* Ti3In in Pmmn, (100) surface, 11.8 Å film: PBEsol surface energy 1.83 J/m2
* tetragonal Ga1 Na1 O2 in #122, Mg replacing Na, 1 in every 8 substituted: SCAN (remark: doubtful: it includes the strain energy of another functional's geometry) substitution energy 0.45 eV
* Ag3P11 in Cm, Pb substituting for P (site 5 of 7), 1 in 22: HSE06 substitution energy 1.28 eV
* TiW2AgAl5 in Fmm2, (010) surface, 13.5 Å film: MACE-MPA-0 (machine-learned potential) surface energy 2.05 J/m2
* (110) tetragonal Co2 Ni3 surface in #139, slab thickness = 5.2 Å: HSE06 calculated band gap 0.00 eV
* (100) tetragonal Be1 Cd3 Te4 surface in #121, slab thickness = 15.7 Å: HSE06 ionization energy 5.94 eV
* Sr2NbN3 in C2/c, Si substituting for N (site 3 of 4), 1 in 12: r2SCAN+D3(BJ) substitution energy 3.78 eV
* monoclinic Mo3 Nb1 Ti2 in #5, Cr replacing Mo (next to 6 Mo, 4 Nb and 4 Ti), 1 in every 12 substituted: HSE06 substitution energy 1.52 eV
* HfZr2Co3 in P-3m1, Sc substituting for Zr (site 1 of 3), 1 in 12: r2SCAN lattice constant a 4.514 Å, lattice constant c 11.07 Å, mean distance from the doped site to its 8 nearest neighbours 2.779 Å, change in volume per atom -0.292 %
* cubic Fe4 Sc1 Ta1 in #216, Nb replacing Ta, 1 in every 4 substituted: PBEsol substitution energy 0.12 eV
* monoclinic Fe1 Mn4 Ni5 in #12: HSE06 density of states within about 0.2 eV of the Fermi level 0.189 states/eV per atom, spin polarisation near the Fermi level 27.14 %, largest spin moment on one atom 4.005 μB
* Cs2PdCl4 in P4/mmm, Rb substituting for Cs, 12.5% Rb: HSE06 calculated widest gap near the Fermi level 3.417 eV, calculated gap between filled and empty levels 3.417 eV
* (100) orthorhombic Co1 Cr5 surface in #65, slab thickness = 4.0 Å: r2SCAN (remark: doubtful: it includes the strain energy of another functional's geometry) surface energy 3.57 J/m2
* (110) tetragonal Ag1 Pt5 surface in #123, slab thickness = 9.8 Å: EAM (force field) surface energy 2.02 J/m2
* tetragonal C2 Nb1 Ta1 in #123: LDA density of states within about 0.4 eV of the Fermi level 0.337 states/eV per atom
* monoclinic B1 K3 P2 in #15, neutral P-site vacancy, 24-site supercell, all Δμ = 0 relative to the elemental phases: MACE-MPA-0 (machine-learned potential) defect formation energy 2.96 eV